DFT results

According to r2SCAN, C15 Pd$_2$Ca (space group Fd$\bar{3}$m) has an average volume per atom of 18.9 Å^3/atom.
According to rigid-ion Morse (force field), tetragonal BaCaTi2O6 (space group P4mm) ([110] axis strained uniaxially by -1%) (remark: doubtful: it relaxed to a cell whose proportions differ from the given one's by over 8%) has an E(ε) − E(0) of 0.990 meV per atom and a σ (uniaxial, tension positive) of -2.638 GPa.
According to PBE, Pb3HfNb2O9 (space group Cmmm) (+2.4% biaxial strain in the (001) plane) (remark: doubtful) has an E(ε) − E(0) of 15.65 meV per atom.
According to PBE0@PBE, ReO3-type WO$_3$ (-1.6% [001] uniaxial strain) has a computed minimum vertical band gap of 3.830 eV. Experiment gives unstrained WO3 (P21/c) a smallest direct gap of 3.5 eV (direct optical gap, photoelectrochemical).
According to WC, Al$_2$Zr$_6$CO (space group C2/m) (under biaxial strain of +2.4% in the (001) plane) has an electronic density of states near the Fermi level (within about 0.2 eV) of 0.650 states/eV per atom.
At the vdW-DF-cx level, YLaN$_2$ (space group P4/mmm) shows a computed band gap E$_g$ of 0.00 eV.
At the PET-OMat-S (machine-learned potential) level, WNbSr$_2$O$_6$ (space group P4/m) (P = 8 GPa) shows an average volume per atom of 13.1 Å^3/atom.
According to vdW-DF-cx, TiSi$_2$ (space group Fm$\bar{3}$m) (remark: without LO-TO splitting) has a highest-frequency Γ mode without LO–TO splitting of 302 1/cm.